Computed values

Q: What does LDA on r2SCAN+rVV10 geometries give for a shorted capacitor of polar (Pca21) Hf0.5Zr0.5O2 (001) between W(110) electrodes (8 cation planes thick, ordered alloy, bcc W strained to fit the film, abrupt single-domain model, polarization counted from cubic fluorite, with 1/2 H added for each outermost cation at its top interface, polarized toward the top interface) (remark: not checked against measurements)?
A: The electron barrier shift ΔΦ$_e$ at the upper interface (nonstoichiometric minus stoichiometric) is -0.12 eV.

Q: What does PBEsol on r2SCAN+rVV10 geometries give for the Al(111)/w-Al$_{0.67}$Sc$_{0.33}$N(0001)/Al(111) capacitor in short circuit (8 cation planes thick, ordered alloy with zigzag chains of the rarer cation, fcc Al strained to fit the film, abrupt single-domain model, with 1/3 O added for each outermost cation at its top interface, polarized toward the top interface) (remark: not checked against measurements; an electrode reconstructed; an electrode reconstructed in the reference capacitor)?
A: The electron barrier shift ΔΦ$_e$ at the upper interface (nonstoichiometric minus stoichiometric) is -0.31 eV.

Task: estimate the RPBE on r2SCAN+rVV10 geometries result for an orthorhombic (Pca2_1) Hf$_{0.5}$Zr$_{0.5}$O$_2$(001) ferroelectric capacitor with Mo(110) electrodes at zero bias (8 cation planes thick, ordered alloy, bcc Mo strained to fit the film, abrupt single-domain model, polarization counted from cubic fluorite, with 1/2 O removed and 1/2 F added for each outermost cation at its top interface, polarized away from the top interface) (remark: not checked against measurements).
Answer: electron barrier shift ΔΦ$_e$ at the upper interface (nonstoichiometric minus stoichiometric) -0.08 eV

Q: What does RPBE on r2SCAN+rVV10 geometries give for the Pt(111)/w-Al$_{0.67}$Sc$_{0.33}$N(0001)/Pt(111) capacitor in short circuit (8 cation planes thick, ordered alloy with zigzag chains of the rarer cation, fcc Pt strained to fit the film, abrupt single-domain model, with Si in place of all the outermost cations at its top interface, polarized toward the top interface) (remark: not checked against measurements; an electrode reconstructed)?
A: The electron barrier shift ΔΦ$_e$ at the upper interface (nonstoichiometric minus stoichiometric) is 0.21 eV.